Relaxed structures from a DFT study of the fcc Cu(111) / L12 Ni3Si(111) junction

They can include metastable forms and reference structures, such as a clean host or a free molecule. Learned potentials proposed many of the starting structures, and made any amorphous part.

The stack (20 Cu, 15 Ni and 5 Si atoms), relaxed in r2SCAN under constraints:
40
Lattice="4.9779 0 0 -2.4889 4.311 0 0 0 32" pbc="T T F"
Cu 0 1.437 6.5
Cu 2.489 1.437 6.5
Cu -1.244 3.592 6.5
Cu 1.244 3.592 6.5
Cu 1.244 0.718 8.587
Cu 3.733 0.718 8.587
Cu 0 2.874 8.587
Cu 2.489 2.874 8.587
Cu 3.733 2.149 10.666
Cu 1.244 2.151 10.658
Cu 0.002 4.308 10.667
Cu 2.486 4.308 10.667
Cu -1.245 3.583 12.743
Cu 0.003 1.429 12.754
Cu 2.485 1.429 12.754
Cu 1.244 3.578 12.754
Cu 1.244 0.707 14.844
Cu 3.733 0.71 14.813
Cu -0.002 2.867 14.844
Cu 2.491 2.867 14.844
Si 1.244 2.147 16.947
Ni 3.734 2.152 16.886
Ni -0.003 4.303 16.884
Ni 2.491 4.301 16.884
Ni -0.003 1.423 18.874
Ni 2.493 1.425 18.875
Si -1.245 3.583 18.852
Ni 1.244 3.585 18.872
Ni 1.245 0.709 20.85
Ni -0.001 2.865 20.848
Ni 2.49 2.866 20.848
Si 3.733 0.709 20.857
Si 1.245 2.145 22.827
Ni 3.734 2.145 22.827
Ni 0 4.301 22.827
Ni 2.489 4.301 22.827
Ni 0 1.427 24.807
Ni 2.489 1.427 24.807
Si -1.244 3.582 24.807
Ni 1.245 3.582 24.807

The stack (20 Cu, 15 Ni and 5 Si atoms), relaxed in r2SCAN under constraints:
40
Lattice="4.9779 0 0 -2.4889 4.311 0 0 0 32" pbc="T T F"
Cu 0 1.437 6.5
Cu 2.489 1.437 6.5
Cu -1.244 3.592 6.5
Cu 1.244 3.592 6.5
Cu 1.244 0.718 8.587
Cu 3.733 0.718 8.587
Cu 0 2.874 8.587
Cu 2.489 2.874 8.587
Cu 1.244 2.154 10.668
Cu 3.733 2.152 10.654
Cu 0.001 4.307 10.667
Cu 2.488 4.307 10.667
Cu -0.005 1.431 12.747
Cu 2.494 1.431 12.747
Cu -1.245 3.578 12.746
Cu 1.244 3.585 12.76
Cu 1.244 0.712 14.804
Cu 3.733 0.715 14.844
Cu -0.003 2.865 14.845
Cu 2.492 2.865 14.845
Ni 1.244 2.14 16.883
Si 3.733 2.147 16.948
Ni -2.483 4.307 16.882
Ni -0.007 4.307 16.882
Si 1.244 0.711 18.854
Ni 3.733 0.709 18.874
Ni 0.003 2.869 18.876
Ni 2.486 2.87 18.875
Ni 0 1.429 20.848
Ni 2.488 1.429 20.848
Ni -1.245 3.586 20.849
Si 1.244 3.585 20.859
Ni 1.244 2.149 22.828
Si 3.733 2.149 22.828
Ni -0.001 4.304 22.828
Ni 2.488 4.304 22.828
Si 1.244 0.712 24.807
Ni 3.733 0.712 24.807
Ni -0.001 2.867 24.807
Ni 2.488 2.867 24.807

The stack (20 Cu, 15 Ni and 5 Si atoms), relaxed in r2SCAN under constraints:
40
Lattice="4.9779 0 0 -2.4889 4.311 0 0 0 32" pbc="T T F"
Cu 0 1.437 6.5
Cu 2.489 1.437 6.5
Cu -1.244 3.592 6.5
Cu 1.244 3.592 6.5
Cu 1.244 0.718 8.587
Cu 3.733 0.718 8.587
Cu 0 2.874 8.587
Cu 2.489 2.874 8.587
Cu 1.244 2.15 10.662
Cu 3.734 2.15 10.662
Cu 0 4.304 10.662
Cu 2.489 4.306 10.667
Cu 2.488 1.424 12.741
Cu -0.001 1.428 12.757
Cu -1.241 3.577 12.756
Cu 1.24 3.577 12.756
Cu 1.246 2.142 14.849
Cu 3.73 2.141 14.849
Cu -0.001 4.302 14.849
Cu 2.488 4.298 14.818
Ni 1.245 0.71 16.887
Ni 3.73 0.708 16.886
Si -0.001 2.865 16.949
Ni 2.488 2.86 16.889
Ni -0.002 1.427 18.875
Si 2.488 1.429 18.855
Ni -1.25 3.589 18.878
Ni 1.247 3.588 18.878
Ni 1.244 2.147 20.851
Ni 3.731 2.147 20.851
Ni -0.001 4.304 20.853
Si 2.488 4.304 20.86
Ni 1.243 0.713 22.83
Ni 3.732 0.713 22.83
Si -0.002 2.868 22.83
Ni 2.487 2.868 22.83
Ni -0.002 1.431 24.81
Si 2.487 1.431 24.81
Ni -1.246 3.587 24.81
Ni 1.243 3.587 24.81

The stack (20 Cu, 15 Ni and 5 Si atoms), relaxed in r2SCAN under constraints:
40
Lattice="4.9779 0 0 -2.4889 4.311 0 0 0 32" pbc="T T F"
Cu 0 1.437 6.5
Cu 2.489 1.437 6.5
Cu -1.244 3.592 6.5
Cu 1.244 3.592 6.5
Cu 1.244 0.718 8.587
Cu 3.733 0.718 8.587
Cu 0 2.874 8.587
Cu 2.489 2.874 8.587
Cu 1.244 2.152 10.662
Cu 3.733 2.152 10.666
Cu -0.001 4.307 10.666
Cu 2.488 4.307 10.666
Cu 0.002 1.43 12.748
Cu 2.484 1.43 12.748
Cu 1.243 3.579 12.748
Cu -1.246 3.584 12.751
Cu 1.243 0.711 14.846
Cu 3.732 0.712 14.81
Cu -0.002 2.869 14.847
Cu 2.488 2.868 14.847
Ni -0.008 1.428 16.89
Ni 2.492 1.426 16.89
Si -1.246 3.586 16.948
Ni 1.244 3.593 16.892
Ni 1.242 0.712 18.88
Si 3.732 0.711 18.859
Ni 0.001 2.864 18.881
Ni 2.485 2.863 18.881
Si 1.243 2.147 20.863
Ni 3.732 2.147 20.855
Ni -0.001 4.304 20.854
Ni 2.486 4.303 20.854
Ni -0.002 1.428 22.833
Ni 2.487 1.428 22.833
Si -1.246 3.584 22.833
Ni 1.243 3.584 22.833
Ni 1.243 0.71 24.813
Si 3.732 0.71 24.813
Ni -0.002 2.865 24.813
Ni 2.487 2.865 24.813

The stack (20 Cu, 15 Ni and 5 Si atoms), relaxed in r2SCAN under constraints:
40
Lattice="4.9779 0 0 -2.4889 4.311 0 0 0 32" pbc="T T F"
Cu 0 1.437 6.5
Cu 2.489 1.437 6.5
Cu -1.244 3.592 6.5
Cu 1.244 3.592 6.5
Cu 1.244 0.718 8.587
Cu 3.733 0.718 8.587
Cu 0 2.874 8.587
Cu 2.489 2.874 8.587
Cu 1.245 2.152 10.662
Cu 3.733 2.152 10.662
Cu 0 4.307 10.669
Cu 2.489 4.307 10.661
Cu 2.489 1.43 12.75
Cu -1.248 3.58 12.75
Cu 1.247 3.58 12.75
Cu 0 1.426 12.753
Cu -0.001 4.303 14.815
Cu 1.243 2.147 14.853
Cu 3.733 2.147 14.853
Cu 2.488 4.304 14.851
Ni 2.488 1.421 16.896
Ni -1.241 3.589 16.894
Ni 1.237 3.587 16.894
Si -0.001 1.428 16.952
Ni 1.246 2.15 18.886
Ni 3.73 2.151 18.886
Si -0.002 4.303 18.863
Ni 2.487 4.302 18.885
Ni 1.244 0.711 20.858
Ni 3.73 0.711 20.858
Ni -0.001 2.867 20.86
Si 2.487 2.867 20.868
Si -0.002 1.431 22.837
Ni 2.487 1.431 22.837
Ni -1.246 3.587 22.837
Ni 1.243 3.587 22.837
Ni 1.243 2.15 24.817
Ni 3.731 2.15 24.817
Si -0.002 4.305 24.817
Ni 2.487 4.305 24.817

One of the parted halves (20 Cu atoms), relaxed in r2SCAN with the first 8 atoms held:
20
Lattice="4.9779 0 0 -2.4889 4.311 0 0 0 32" pbc="T T F"
Cu 0 1.437 6.5
Cu 2.489 1.437 6.5
Cu -1.244 3.592 6.5
Cu 1.244 3.592 6.5
Cu 1.244 0.718 8.587
Cu 3.733 0.718 8.587
Cu 0 2.874 8.587
Cu 2.489 2.874 8.587
Cu 1.243 2.144 10.668
Cu 3.732 2.144 10.668
Cu -0.001 4.3 10.668
Cu 2.488 4.3 10.668
Cu -0.002 1.414 12.749
Cu 2.486 1.414 12.749
Cu -1.246 3.569 12.749
Cu 1.242 3.57 12.749
Cu 1.242 0.698 14.82
Cu 3.732 0.698 14.82
Cu -0.002 2.854 14.82
Cu 2.487 2.854 14.82

One of the parted halves (15 Ni and 5 Si atoms), relaxed in r2SCAN with the first 8 atoms held:
20
Lattice="4.9779 0 0 -2.4889 4.311 0 0 0 32" pbc="T T F"
Si 1.245 2.145 22.827
Ni 3.734 2.145 22.827
Ni 0 4.301 22.827
Ni 2.489 4.301 22.827
Ni 0 1.427 24.807
Ni 2.489 1.427 24.807
Si -1.244 3.582 24.807
Ni 1.245 3.582 24.807
Si 1.245 2.147 16.917
Ni -1.243 2.164 16.916
Ni -2.476 4.292 16.917
Ni -0.017 4.296 16.918
Ni -0.001 1.425 18.873
Ni 2.494 1.429 18.875
Si -1.244 3.584 18.855
Ni 1.244 3.588 18.874
Ni 1.244 0.708 20.848
Ni -0.003 2.864 20.847
Ni 2.488 2.866 20.85
Si 3.733 0.709 20.853
